According to r2SCAN+SOC, a neutral vacant Al site (next to 4 Al, 4 Nb and 4 Ni) in tetragonal NbMoNi₂Al₄ (space group P4̄m2) (32-atom cell, μi = μi(pure element)) has a formation energy of 2.12 eV.

According to MS-B86bl, a neutral C vacancy in Hf4SnC2As (space group P-6m2) (32-atom cell, from the pure elements) (remark: doubtful: it includes the strain energy of another functional's geometry) has a formation energy of 3.17 eV.

At the r2SCAN meta-GGA level, a neutral P interstitial in PdMoP2 (space group P63/mmc) (32-atom cell, from the pure elements) shows a formation energy of 2.81 eV.

At the PET-MAD-S 1.6 (machine-learned potential) level, a neutral C interstitial defect in cubic SrW₄O₁₂ (space group Im3̄m) (34-atom cell, μi = μi(pure element)) (remark: doubtful: the cell's symmetry or starting geometry may have kept it from a lower structure) shows a formation energy of 8.95 eV.

According to DFT-LDA, neutral interstitial Ca in tetragonal Ca₂Zn₃Ga₄Al (space group P4̄m2) (30-atom cell, μi = μi(pure element)) (remark: doubtful: it includes the strain energy of another functional's geometry) has a formation energy of 1.56 eV.

According to r2SCAN+rVV10, a neutral O interstitial in Sr2MgAu4Ge3 (space group P-4m2) (30-atom cell, from the pure elements) has a formation energy of -3.02 eV.

At the SevenNet-l3i5 (machine-learned potential) level, a neutral Ge-on-V antisite in Ti2VGe2 (space group P4/mbm) (30-atom cell, from the pure elements) shows a formation energy of 1.01 eV.

At the SevenNet-l3i5 (machine-learned potential) level, a neutral vacant Cu site (next to 8 Cu and 4 Ni) in tetragonal NiCu₄ (space group I4/mmm) (supercell of 25 atoms, under nickel-rich conditions) shows a formation energy of 1.20 eV.

At the MS-B86bl level, a neutral vacant Ir site in cubic Ir₂ZnGa (space group Fm3̄m) (32-atom cell, μi = μi(pure element)) (remark: doubtful: it includes the strain energy of another functional's geometry) shows a formation energy of 0.91 eV.

According to PET-MAD-S 1.6 (machine-learned potential), a neutral vacant Au site in rhombohedral Mg₄RhPd₂Au (space group R3̄m) (32-atom cell, μi = μi(pure element)) has a formation energy of 1.34 eV.

According to r2SCAN meta-GGA, neutral Zn on the Pt site (site 1 of 3) in tetragonal Sr₂Pt₄Zn₃Al (space group P4̄m2) (40-atom cell, μi = μi(pure element)) has a formation energy of 1.37 eV.

According to r2SCAN meta-GGA, neutral interstitial Al in rhombohedral ordered In₀.₇₅Al₀.₂₅P (space group R3̄m) (32-atom cell, μi = μi(pure element)) has a formation energy of -0.14 eV.

According to MACE-MPA-0 (machine-learned potential), neutral Sn on the Ge site (site 5 of 10) in trigonal SnGe₅ (space group P3m1) (supercell of 48 atoms, under tin-rich conditions) has a formation energy of 0.16 eV.

According to r2SCAN meta-GGA, neutral Ni on the Zr site (11-fold site) in triclinic Zr₂TiPd₂Ni₂As₄ (space group P1) (33-atom cell, μi = μi(pure element)) has a formation energy of 3.49 eV.

According to DFT (PBEsol), a neutral vacant Hg site (site 1 of 2) in monoclinic ordered Cd₀.₆Hg₀.₄Te (space group Cm) (30-atom cell, μi = μi(pure element)) (remark: doubtful) has a formation energy of 1.67 eV.

At the PET-OMat-S (machine-learned potential) level, a neutral Li interstitial in BeCdGe2As4 (space group I-4) (32-atom cell, from the pure elements) shows a formation energy of -0.39 eV.